We ran r2SCAN shifted to the HSE06 gap on B12 C1 Na1 P1 [Ima2] and found that its refractive index at 589 nm (along a) is 2.67, its refractive index at 589 nm (along b) is 2.69 and its refractive index at 589 nm (along c) is 2.68.

We ran DFT-r2SCAN on Ge2 La1 Pd2 Sc1 [P-3m1] and found that its plasma frequency is 4.12 eV, its rms Fermi velocity is 6.05 ×10⁵ m/s, its resistivity times mean free path is 18.0 ×10⁻¹⁶ Ω m², its lowest plasma frequency is 3.86 eV, its highest plasma frequency is 4.24 eV and its resistivity times mean free path along best axis is 17.5 ×10⁻¹⁶ Ω m².